First-principles data

Compound & Space group & Case & Functional & Remark & Surface energy [J/m²] \\
\hline
Cu$_3$Ni$_2$Pt & P3m1, #156 & (11$\bar{2}$0) surface plane, 6.5 Å thick film & HISS & doubtful: it includes the strain energy of another functional's geometry & 1.39 \\
MoRh & P4/mmm & (110) surface, 9.6 Å film & PET-OMat-S (machine-learned potential) & - & 2.74 \\
AuCaP & P6$_3$/mmc, #194 & (11$\bar{2}$0) surface plane, 8.5 Å thick film & AM05 & doubtful: it includes the strain energy of another functional's geometry & 1.01 \\
ZnHg$_3$MgTe$_5$ & R3m, #160 & (11$\bar{2}$0) surface plane, 9.1 Å thick film & MS-B86bl & doubtful: it includes the strain energy of another functional's geometry & 0.11 \\
Sc2AgGa2 & C2/m & (010) surface, 6.3 Å film & rMS-RPBEl & doubtful: it includes the strain energy of another functional's geometry & 1.44 \\
AgMo$_6$ & Fmmm, #69 & (001) surface plane, 15.8 Å thick film & AM05 & doubtful: it includes the strain energy of another functional's geometry & 3.37 \\
AlInSr$_3$Si$_2$ & Imm2, #44 & (100) surface plane, 8.5 Å thick film & DFT-PBEsol & - & 0.94 \\
Al$_3$Ni$_2$Pd & P4/mmm, #123 & (101) surface plane, 5.5 Å thick film & HISS & doubtful: it includes the strain energy of another functional's geometry & 2.16 \\
SnNiBa & P2$_1$3, #198 & (110) surface plane, 9.7 Å thick film & PET-OMat-S (machine-learned potential) & - & 0.53 \\
Zn$_3$MgSSe$_3$ & P3m1, #156 & (11$\bar{2}$0) surface plane, 4.0 Å thick film & DFT-HSE06 & - & 0.29 \\
Zr5FePt2 & Pbam & (100) surface, 3.6 Å film & DFT-HSE06 & doubtful: it includes the strain energy of another functional's geometry & 1.53 \\
Bi$_3$Ba & Pm$\bar{3}$m, #221 & (311) surface plane, 9.1 Å thick film & HSE12s & doubtful: it includes the strain energy of another functional's geometry & 0.27 \\
Al$_2$Co$_2$Ti & I4mm, #107 & (110) surface plane, 11.9 Å thick film & PET-OMat-S (machine-learned potential) & - & 1.89 \\
Ga$_3$Ni$_4$Mg & R$\bar{3}$m, #166 & (10$\bar{1}$0) surface plane, 5.9 Å thick film & DFT-r2SCAN & - & 1.65 \\
SnIn$_4$Te$_5$ & I4/mmm, #139 & (100) surface plane, 8.8 Å thick film & DFT-PBEsol & - & 0.33 \\
BaMg2Au & R3m & (11-20) surface, 9.6 Å film & AM05 & doubtful: it includes the strain energy of another functional's geometry & 0.79 \\